When La4SiTe2S (space group P2/m) is calculated with r2SCAN+rVV10, the calculated E_gap is 0.00 eV.
We ran HSE06 on Na2MnIn2O6 (space group C2/m) and found that its calculated E_gap is 3.69 eV.
When Cs3Ag2Br2Cl3 (space group I4/mmm) is calculated with HSE06, the calculated E_gap is 3.11 eV.
When Hg3(SeO4)(TeO3)2 (space group P21) is calculated with HSE06, the calculated E_gap is 3.65 eV.
When MnCr2Ti3(PO4)6 (space group P1) is calculated with r2SCAN+U, the calculated E_gap is 0.65 eV.
When Cu2CdSiTe2S2 (space group C2) is calculated with HSE06, the calculated E_gap is 1.62 eV.
When La5BiAs4 (space group R-3m) is calculated with HSE06, the calculated E_gap is 0.00 eV.
We ran HSE06 on NaCl-type gadolinium arsenide and found that its calculated E_gap is 0.00 eV.
We ran HSE06 on K2Zn6O7 (space group P42/mnm) and found that its calculated E_gap is 2.56 eV.
When YbPd (space group Pnma) is calculated with r2SCAN, the calculated E_gap is 0.00 eV. Experimentally, YbPd (CsCl-type, Pm-3m) has a band gap of 0 eV (a metal, no gap).
We ran HSE06 on BaCdAsI (space group R-3m) and found that its calculated E_gap is 1.20 eV.
When Na2SrNpCl8 (space group P2/m) is calculated with r2SCAN+rVV10, the calculated E_gap is 1.77 eV.
When ErNb6Sn5 (space group R-3m) is calculated with r2SCAN (remark: 4f levels left out), the calculated E_gap is 0.00 eV.
We ran r2SCAN on Sc4InSiC2 (space group P-6m2) and found that its calculated E_gap is 0.00 eV.
We ran HSE06 on YBi(PO4)2 (space group I-4m2) and found that its calculated E_gap is 6.24 eV.
We ran HSE06 on Rb2UTaO6 (space group Fm-3m) and found that its calculated E_gap is 3.81 eV.
We ran r2SCAN on Ti3CoZn (space group P21/m) and found that its calculated E_gap is 0.00 eV.
When RaHgF4 (space group C2/c) is calculated with HSE06, the calculated E_gap is 4.36 eV.
We ran GW (G₀W₀@HSE06) on PbSe2 (space group I4/mcm) and found that its calculated E_gap is 0.34 eV.
We ran HSE06 on MgNb4VO12 (space group P1) and found that its calculated E_gap is 1.36 eV.
We ran HSE06 on Li5RuO6 (space group C2/m) and found that its calculated E_gap is 0.88 eV.
When C24H32Cl4N8O2Pt (space group P-1) is calculated with HSE06, the calculated E_gap is 2.86 eV.
We ran r2SCAN+U on CsSrUBr6 (space group P-31c) and found that its calculated E_gap is 2.58 eV.
When Tm5V2O12 (space group C2/m) is calculated with HSE06 (remark: 4f levels left out), the calculated E_gap is 1.95 eV.